compound & space group & case & functional & remark & result \\
\hline
CuAu-ordered AlGaAs$_{2}$ & P$\bar{4}$m2, tetragonal & Cr on the Al site, ordered alloy & r²SCAN & - & distance from the Cr atom to its nearest neighbour, As (charge +1) 2.42 Å; displacement of the Cr atom from the lattice site (charge +1) 0.04 Å; distance from the Cr atom to its nearest neighbour, As (charge 0) 2.45 Å; displacement of the Cr atom from the lattice site (charge 0) 0.09 Å; distance from the Cr atom to its nearest neighbour, As (charge -1) 2.47 Å; displacement of the Cr atom from the lattice site (charge -1) 0.02 Å \\
amorphous InGaZnO4 (cooled at 3 K/ps) & - & Zn atom (bonded to 5 O; 2.42 Å from the defect) at interstitial H (charge +1; as a hydroxyl; nearest metals Zn at 2.3 Å, Ga at 2.4 Å, Zn at 2.4 Å, In at 2.6 Å and Zn at 2.7 Å) & HSE06 on r2SCAN geometries & such values missed their lab check; a learned potential made the glass & quadrupole coupling C_Q of ⁶⁷Zn -28.9 MHz \\
CH$_{2}$C on Si-terminated tetragonal WSi$_{2}$(112) & - & - & r2SCAN+rVV10//rev-vdW-DF2 & the same calculation in rev-vdW-DF2 missed its lab check; the surface itself rearranges & formation energy (against CH4(g) and H2(g)) 2.27 eV \\
the gas-phase abstraction Ru(EtCp)(dmpd) + CH3 → Ru(cyclo[C(CH2CH2)CHCHCHCH])(dmpd) + CH4 & - & dmpd: 2,4-dimethylpentadienyl & ωB97X-D3(BJ) & - & reaction entropy at 298 K and 1 bar -13.2 J/(mol K); zero-point contribution to the reaction enthalpy 5.5 kJ/mol \\
isolated Al atom on suspended single-layer h-BN containing a hexavacancy whose 6 edge atoms are each passivated by one H & - & - & RPBE on r2SCAN+rVV10 geometries & the same calculation in r2SCAN+rVV10 missed its lab check & binding energy (at its deepest site, against the free atom, positive if bound) 0.28 eV; energy relative to the free atom (at the transition state for passing through) 0.63 eV; energy relative to an adatom on the pristine sheet (at its deepest site) -0.32 eV; energy relative to an adatom on the pristine sheet (at the transition state for passing through) 0.59 eV \\
gaseous BHI & - & name: hydridoiodoboron & binary-encounter-Bethe (BEB) theory on Hartree-Fock orbitals with an ωB97M-V threshold & not checked against measurements & total electron-impact ionization cross section at 10 eV 0.262 Å²; total electron-impact ionization cross section at 12 eV 0.890 Å²; total electron-impact ionization cross section at 15 eV 2.28 Å²; total electron-impact ionization cross section at 20 eV 4.23 Å²; total electron-impact ionization cross section at 30 eV 6.46 Å²; total electron-impact ionization cross section at 50 eV 7.71 Å² \\
diamond cubic silicon & Fd$\bar{3}$m, cubic & interstitial Tc atom, charge -1, spin 1, about Td symmetry, nucleus: Si with 4 Si at 2.35 to 2.36 Å, 5.93 Å from the atom with the most spin, mean of 12 alike & DD-PBE0 on HSE06 geometries & sensitive to the k-mesh; the isotropic part lacks core polarization & isotropic ²⁹Si hyperfine coupling a -6.26 MHz; axial ²⁹Si hyperfine coupling b (A∥ = a + 2b) -0.35 MHz \\
substitutional Sn on the B site next to V_N in suspended monolayer h-BN & - & - & HSE & the conduction band edge is a weakly bound state; such values missed their lab check & transition level below conduction band (+1/0) 5.32 eV; transition level below conduction band (0/-1) 1.03 eV \\
cyclic fragment cyclo[C(CH$_{2}$CH$_{3}$)(SiI)CHCHCHCH] on Ni-terminated δ-Ni$_{2}$Si(100), indexed with b < a < c & - & - & RPBE//rev-vdW-DF2 & the same calculation in rev-vdW-DF2 missed its lab check & formation energy (against CH4(g), SiH4(g), HI(g) and H2(g)) 6.68 eV \\
SrTiO$_{3}$ (perovskite, 4 f.u. cell, 1 Hf in place of Ti) & - & (001) film coherently strained to SrRuO$_{3}$, space group P4, pseudocubic axes with a ≤ b & r2SCAN+rVV10 & not checked against measurements; functionals give different space groups; for one orientation of the dopants; the cell is polar, so this may be a frozen ferroelectric's response; omits the quantum motion that keeps real SrTiO3 non-polar; includes local shifts around the defects & ionic polarization from formal charges 9.4 μC/cm² \\
Pt(CH$_{3}$)$_{2}$(CO)$_{2}$ adsorbate on PtSi(011) with Si termination, indexed with axes b < a < c & - & - & r2SCAN+rVV10//rev-vdW-DF2 & the same calculation in rev-vdW-DF2 missed its lab check on binding energies & harmonic free energy of adsorption at 10 Pa (200 °C) -0.26 eV; harmonic free energy of adsorption at 10 Pa (300 °C) 0.02 eV; harmonic free energy of adsorption at 10 Pa (400 °C) 0.30 eV \\
non-crystalline In–Ga–Zn oxide with [In]:[Ga]:[Zn] = 1:3:6 & - & O atom (neighbours Ga at 1.89 Å (which has 4 O), Ga at 1.97 Å (3 O), Zn at 2.15 Å (5 O), Zn at 2.18 Å (4 O); 2.55 Å from the defect) at an O vacancy holding one H (charge -1; as H on metal; the missing O was bonded to 2 Ga and 1 Zn; nearest metals Ga at 1.8 Å, Zn at 2.0 Å, Ga at 2.4 Å, Zn at 2.5 Å and Zn at 3.1 Å) & LAK ΔSCF on r2SCAN geometries & not checked against measurements; a learned potential made the glass; it may ionize in a larger cell; metals trap two of the electrons, and in HSE06 such forms are almost never as stable as charge +1; without the cell's charged background, about 0.2 eV higher per unit of positive charge & core-level O 1s binding-energy shift (relative to its element's mean in the defect-free film) -0.02 eV \\
Al$_{3}$Sc (scandium trialuminide) & Pm$\bar{3}$m, cubic & substrate-free layer, 0.61 nm thick, parallel to the (100) plane, 3 atomic layers, Al-terminated on both sides, ordered H adlayer of 6 atoms/nm² on the top surface, T = 300 K, transport along [011] & RPBE on rescaled r2SCAN geometries & not checked against measurements & ballistic conductance per width 5.30 G₀/nm; ballistic conductance per cross-sectional area 0.662 ×10¹⁵ S/m²; ratio to the bulk's ballistic conductance per area 1.18; ratio to the bulk's conductivity (at the same constant relaxation time) 0.990; ratio to the clean film's ballistic conductance (along the same crystal direction) 0.926 \\
organosilicate glass (SiCOH) with CH2 as a quarter of its bridges (modelled as Si32C16O48H32) & - & reaction Si-C + NH3 → Si-NH2 + H-C of one molecule with one Si-C bond, at one 1.86 Å bond picked for a low transition state, with the attacked Si bonded to 2 O and 2 C, and the leaving C to 2 H and 2 Si at angles of 105°, 106° and 126° to the bond & PBE0-D3(BJ) on r2SCAN+rVV10 geometries & not checked against measurements; the glass is a bond-switching model & energy of the molecule beside the bond before it reacts (relative to the free gas and the empty glass) -0.37 eV \\
gas-phase abstraction Ir(acac)(cod) + OH → Ir(CH3C(O)CHC(CH2)O)(cod) + H2O & - & acac: acetylacetonate, cod: 1,5-cyclooctadiene & PBE0-D3(BJ)//ωB97X-D3(BJ) & the same calculation in ωB97M-V missed its lab check on activation energies; part of the path wasn't followed, so the barrier may be higher & activation enthalpy at 298 K (from separated reactants, doublet path) -33.4 kJ/mol \\
one Au atom on free-standing graphene with a trivacancy & - & - & HSE06+rVV10 on r2SCAN+rVV10 geometries & the same calculation in r2SCAN+rVV10 missed its lab check & binding energy (at its deepest site, against the free atom, positive if bound) 5.12 eV; energy relative to an adatom on the pristine sheet (at its deepest site) -4.81 eV \\
amorphous SiO2 with 4.1 OH per nm² & - & etch step (*O)3Si(OH) + H3PO4(g) → (*O)2Si(OH)(OPO(OH)2) + *OH (H3PO4 breaking the Si-O back bond), at the Si that starts bonded to O at 1.59, O at 1.62, O at 1.64 and O at 1.65 Å, whose 1.65 Å bond breaks, 1.45 nm² cell & r2SCAN+rVV10 & one patch of a glass that a learned potential made; one site of one small amorphous model; the surface is metastable, as it has a lower form & Si-O distance at the transition state (a bond that the reaction forms) 1.69 Å; O-H distance at the transition state (a bond that the reaction forms) 1.03 Å; O-H distance at the transition state (a bond that the reaction breaks) 1.48 Å; Si-O distance at the transition state (a bond that the reaction breaks) 2.27 Å \\
pristine tungsten (110) substrate & - & C atom (bonded to H and 2 C, and to 2 W of the surface) of intact adsorbed Ru(EtCp)2, 0.88 nm⁻² coverage & RPBE ΔSCF on r2SCAN+rVV10 geometries & not checked against measurements; partly dissociated, with a bond stretched by over 18% & core-level C 1s binding-energy shift (relative to C bonded to H, 2 C and Ru in gaseous Ru(EtCp)2, 1.43, 1.43 and 2.18 Å from its heavy neighbours, after adding the adsorbate-free surface's work function) -0.31 eV \\
gas-phase dissociation NiCl2(OMe2)⁻ (in loosely held pieces) → NiCl(OMe2)⁻ (as loosely held pieces) + Cl & - & - & ωB97M-V//ωB97X-D3(BJ) & not checked against measurements; a ground state's spin is unsure & dissociation energy at 0 K 5.35 eV \\
Co at the Σ5 (310)[001] symmetric tilt grain boundary in fcc Rh & - & substituting for Rh 0.6 Å from the boundary plane, one solute atom per 0.91 nm² & r²SCAN & this method missed its lab check & segregation energy from a substitutional site in bulk Rh (negative if bound) -0.04 eV \\
In$_{2}$AgNa$_{3}$ & Fd$\bar{3}$m, cubic & after r2SCAN structural relaxation & PBEsol + Boltzmann transport with a constant mean free path & the same calculation in r2SCAN missed its lab check; may not be converged & apparent carrier density from the size of the mean Hall coefficient at 295 K 1.21 ×10²² cm⁻³; Hall mobility at 295 K per nm of mean free path 1.52 cm²/(V s) \\
RuAl & Pm-3m & free-standing 0.63 nm thick (110) film, 3 atomic layers, with 7.9 N atoms/nm² adsorbed in an ordered layer on the top face & r²SCAN & - & density of states at the Fermi level (per atom of the conductor) 0.564 states/(eV atom) \\
gaseous Hhfac & - & name: hexafluoroacetylacetone (enol) & ωB97M-V without VV10//ωB97X-D3(BJ) & - & dipole moment 0.64 D; mean static electronic polarizability 11.4 Å³ \\
aluminum-doped SiGe (F-43m) with a dopant concentration of 8.7×10²⁰ atoms/cm³ (3.7% of the germanium replaced) & - & atomically ordered alloy, neutral dopants on a regular lattice, r2SCAN cell of the dopant-free crystal, SOC off & LAK on r2SCAN geometries & not checked against measurements & Fermi level below the valence band edge (undoped host with as many holes in jellium) 0.320 eV \\